formula  space group  system  theory  volume [Å³/atom]
TiSiO4  F-43m  -1.5% biaxial strain in the (001) plane  LAK  20.5